With HSE, we obtain for the (11-20) surface of Co2AgAl in P-6m2 (6.7 Å film) a density of states within about 0.2 eV of the Fermi energy of 0.210 states/eV per atom, a spin polarization P close to the Fermi level of 6.69 % and a largest atomic spin magnetic moment of 2.008 μ_B. With HSE, we obtain for Y₃PdAg₂(110) in P4/mmm, #123 (t_film = 7.5 Å) a density of states within about 0.2 eV of the Fermi energy of 0.691 states/eV per atom.